Computed values

HSE06 gives Ru<sub>3</sub>Co<sub>3</sub>CuNi intermetallic [No. 25] a DOS within ~0.4 eV of E<sub>F</sub> of 0.507 states/eV per atom, a spin polarization near the Fermi level of 4.17 % and a largest local magnetic moment (spin contribution) of 2.251 μB. PBEsol gives TaSn<sub>2</sub> intermetallic [No. 140] a DOS within ~0.4 eV of E<sub>F</sub> of 0.578 states/eV per atom. PBEsol predicts that a Ta-for-W substitution (Ta<sub>W</sub>) in WH (tungsten monohydride) [No. 164] (1 in 18) has a DOS within ~0.4 eV of E<sub>F</sub> of 0.391 states/eV per atom. LDA gives FeAl<sub>2</sub> intermetallic [No. 123] a DOS within ~0.4 eV of E<sub>F</sub> of 0.643 states/eV per atom, a spin polarization near the Fermi level of -32.14 % and a largest local magnetic moment (spin contribution) of 0.650 μB. r2SCAN predicts that CaLa<sub>3</sub>Se<sub>4</sub> (calcium lanthanum selenide) [No. 65] has a DOS within ~0.4 eV of E<sub>F</sub> of 0.512 states/eV per atom. r2SCAN gives neutral antisite Sn on the Pd sublattice (Sn<sub>Pd</sub>) (site 1 of 3) in Sr<sub>2</sub>Pd<sub>4</sub>Sn<sub>3</sub>As (strontium palladium tin arsenide) [No. 115] (30-atom cell) a DOS within ~0.4 eV of E<sub>F</sub> of 0.453 states/eV per atom. r²SCAN+D3(BJ) gives a neutral Ir vacancy (V<sub>Ir</sub>) in CuIrCl<sub>6</sub> (copper iridium chloride) [No. 12] (32-atom cell) a DOS within ~0.4 eV of E<sub>F</sub> of 0.587 states/eV per atom, a spin polarization near the Fermi level of -59.28 %, a cell spin magnetic moment of 6.991 μB and a largest local magnetic moment (spin contribution) of 0.667 μB. SG4 predicts that Y<sub>5</sub>NiPb<sub>3</sub> intermetallic [No. 193] has a DOS within ~0.4 eV of E<sub>F</sub> of 0.744 states/eV per atom. vdW-DF3-opt2 gives Mg4Rh7As6 [Im-3m] a DOS within ~0.4 eV of E<sub>F</sub> of 0.368 states/eV per atom. LDA (VWN) gives Zr<sub>2</sub>TiAl<sub>3</sub> intermetallic [No. 194] a DOS within ~0.4 eV of E<sub>F</sub> of 0.971 states/eV per atom. PBEsol predicts that a neutral Pt interstitial (Pt<sub>i</sub>) in Y<sub>2</sub>PtN<sub>2</sub> (yttrium platinum nitride) [No. 139] (25-atom cell) has a DOS within ~0.4 eV of E<sub>F</sub> of 0.180 states/eV per atom. r2SCAN gives Cs2RuCl5Br [I4mm] a DOS within ~0.4 eV of E<sub>F</sub> of 0.367 states/eV per atom, a spin polarization near the Fermi level of -99.78 % and a largest local magnetic moment (spin contribution) of 1.507 μB. r2SCAN gives YUO4 [I41/amd] (remark: doubtful) a DOS within ~0.4 eV of E<sub>F</sub> of 0.436 states/eV per atom and a spin polarization near the Fermi level of 95.29 %. PBEsol gives the neutral H interstitial (H<sub>i</sub>) in Ta<sub>6</sub>W<sub>5</sub>Ru intermetallic [No. 71] (24-atom cell) (remark: doubtful: it relaxed to a cell whose proportions differ from the given one's by over 8%) a DOS within ~0.4 eV of E<sub>F</sub> of 0.486 states/eV per atom. PBEsol gives a Si-for-C substitution (Si<sub>C</sub>) in Ti<sub>2</sub>GaC (titanium gallium carbide) [No. 160] (1 in 7) a DOS within ~0.4 eV of E<sub>F</sub> of 0.452 states/eV per atom. HSE06 predicts that Sr<sub>3</sub>GaO (strontium gallium oxide) [No. 221] has a DOS within ~0.4 eV of E<sub>F</sub> of 0.590 states/eV per atom, an arithmetic mean of the Voigt and Reuss shear moduli of 12.89 GPa, a Young's modulus (Voigt–Reuss–Hill average) of 35.08 GPa, a single-crystal elastic constant C11 of 44.33 GPa, a single-crystal elastic constant C12 of 40.84 GPa and a single-crystal elastic constant C44 of 35.04 GPa. PBEsol gives a Ga-for-Pt substitution (Ga<sub>Pt</sub>) in Mn<sub>2</sub>PtNi<sub>5</sub> intermetallic [No. 55] (1 in 4) a DOS within ~0.4 eV of E<sub>F</sub> of 0.988 states/eV per atom, a spin polarization near the Fermi level of 20.28 % and a largest local magnetic moment (spin contribution) of 3.179 μB. PBEsol gives a Ti-for-Zr substitution (Ti<sub>Zr</sub>) in ZrTaV<sub>2</sub>Ge<sub>2</sub> (zirconium tantalum vanadium germanide) [No. 99] (1 in 4) a DOS within ~0.4 eV of E<sub>F</sub> of 0.508 states/eV per atom. PBEsol predicts that a neutral Fe vacancy (site 2 of 3) in Sc2HfFe9 [R-3m] (36-atom cell) has a DOS within ~0.4 eV of E<sub>F</sub> of 1.038 states/eV per atom, a spin polarization near the Fermi level of -3.73 %, a cell spin magnetic moment of 34.95 μB and a largest local magnetic moment (spin contribution) of 1.765 μB. HSE06 predicts that SmPdP [P63/mmc] has a DOS within ~0.4 eV of E<sub>F</sub> of 0.859 states/eV per atom, a spin polarization near the Fermi level of 86.40 % and a largest local magnetic moment (spin contribution) of 5.189 μB. WC gives a Ni-for-Fe substitution (Ni<sub>Fe</sub>) in ε-Fe<sub>3</sub>Ge (5.56% Ni) a DOS within ~0.4 eV of E<sub>F</sub> of 0.765 states/eV per atom, a spin polarization near the Fermi level of -28.79 %, a cell spin magnetic moment of 38.44 μB and a largest local magnetic moment (spin contribution) of 2.342 μB. r²SCAN+D4+SOC predicts that InSb [Cmcm] has a DOS within ~0.4 eV of E<sub>F</sub> of 0.374 states/eV per atom. r²SCAN+SOC gives YZr11 [P6/mmm] a DOS within ~0.4 eV of E<sub>F</sub> of 1.165 states/eV per atom. MGGAC gives neutral antisite Fe on the Ru sublattice (Fe<sub>Ru</sub>) (site 3 of 3) in Sc<sub>6</sub>Ru<sub>5</sub>Fe intermetallic [No. 71] (24-atom cell) a DOS within ~0.4 eV of E<sub>F</sub> of 0.544 states/eV per atom, a spin polarization near the Fermi level of -17.48 %, a cell spin magnetic moment of 6.952 μB and a largest local magnetic moment (spin contribution) of 2.615 μB.